crystal, symmetry, system, method, remark, result, measured
Mo3VS8, "Pmm2, no. 25", -, PBE+D3(BJ), -, density 4.850 g/cm³; mean distance to the nearest neighbour 2.374 Å; lattice constant a 3.148 Å; lattice constant b 11.86 Å; lattice constant c 5.458 Å; mean distance from the Mo site to its 6 nearest neighbours 2.394 Å, -
CdMnS2, "P3m1, no. 156", -, PBEsol, not the ground state, density 4.193 g/cm³; mean distance to the nearest neighbour 2.418 Å; lattice constant a 4.029 Å; lattice constant c 6.522 Å; shortest distance from Cd to another atom 2.510 Å, -
MgLi2In, "Fm-3m, no. 225", -, PBEsol, -, density 3.489 g/cm³; mean distance to the nearest neighbour 2.870 Å; lattice constant a 6.629 Å; mean distance from the Li site to its 8 nearest neighbours 2.870 Å, -
GaAs, P63/mmc, -, r2SCAN, -, density 6.282 g/cm³; mean distance to the nearest neighbour 2.675 Å; lattice constant a 3.736 Å; lattice constant c 6.326 Å; shortest distance from Ga to another atom 2.675 Å, "GaAs (zincblende, F-43m): density 5.32 g/cm³ (300 K)"
Cd5S3Se2, R3m, -, PBEsol, -, density 5.185 g/cm³; mean distance to the nearest neighbour 2.555 Å; lattice constant a 4.196 Å; lattice constant c 51.43 Å; mean distance from the Cd site to its 4 nearest neighbours 2.571 Å, -
GaN, -, -, PBEsol, -, density 6.120 g/cm³; mean distance to the nearest neighbour 1.945 Å; lattice constant a 3.182 Å; lattice constant c 5.184 Å; mean distance from the Ga site to its 4 nearest neighbours 1.947 Å, "density 6.095 g/cm³, a = 3.189, c = 5.186 Å (wurtzite, single crystal, 5e+19 carriers per cm³, 298 K, platelets grown at high pressure, high free-electron concentration, X-ray diffraction)"
GaAlAsSb, "P3m1, no. 156", -, LDA, -, density 4.847 g/cm³; mean distance to the nearest neighbour 2.489 Å; lattice constant a 4.128 Å; lattice constant c 6.813 Å; mean distance from the As site to its 4 nearest neighbours 2.482 Å, -
Ti2TaNbSe8, "C2/m, no. 12", -, LDA, -, density 6.745 g/cm³; mean distance to the nearest neighbour 2.505 Å; lattice constant a 11.22 Å; lattice constant b 6.834 Å; lattice constant c 6.432 Å; β of the conventional cell 90.70 °, -
Li2CuF4, P21/c, -, r2SCAN, -, density 3.812 g/cm³; mean distance to the nearest neighbour 1.917 Å; lattice constant a 2.933 Å; lattice constant b 9.289 Å; lattice constant c 5.376 Å; β of the conventional cell 114.1 °, -
AgBiNb4O12, "P-1, no. 2", -, PBE, -, density 4.525 g/cm³; mean distance to the nearest neighbour 1.898 Å; lattice constant a 5.875 Å; lattice constant b 7.666 Å; lattice constant c 7.708 Å; mean distance from the Nb site to its 5 nearest neighbours 1.964 Å, -
Zn2SSe, "R3m, no. 160", -, PBEsol, -, density 4.849 g/cm³; mean distance to the nearest neighbour 2.347 Å; lattice constant a 3.881 Å; lattice constant c 19.04 Å; shortest distance from Zn to another atom 2.314 Å, -
La2Au4ZnGe, "R-3m, no. 166", -, PBEsol, -, density 11.70 g/cm³; mean distance to the nearest neighbour 2.838 Å; lattice constant a 5.024 Å; lattice constant c 23.44 Å; mean distance from the Zn site to its 8 nearest neighbours 2.961 Å, -
TiNbN2, P321, -, PBEsol, -, density 6.521 g/cm³; mean distance to the nearest neighbour 2.041 Å; lattice constant a 5.117 Å; lattice constant c 5.686 Å; mean distance from the Ti site to its first shell of neighbours 2.097 Å, -
Cs2TiBr3I3, "R3m, no. 160", -, r2SCAN, -, density 4.299 g/cm³; mean distance to the nearest neighbour 2.926 Å; lattice constant a 8.030 Å; lattice constant c 19.38 Å; mean distance from the Ti site to its 6 nearest neighbours 2.648 Å, -
NaBiH6, R-3, +1.5% biaxial strain in the (0001) plane, PBE, -, density 3.486 g/cm³; mean distance to the nearest neighbour 1.961 Å; shortest distance from Bi to its first shell of neighbours 1.913 Å; longest distance from Bi to its first shell of neighbours 1.913 Å, -
Hf3GeO8, Pmm2, -, PBE, -, density 9.124 g/cm³; mean distance to the nearest neighbour 1.959 Å; lattice constant a 3.525 Å; lattice constant b 7.096 Å; lattice constant c 5.356 Å; mean distance from the Ge site to its 4 nearest neighbours 1.903 Å, -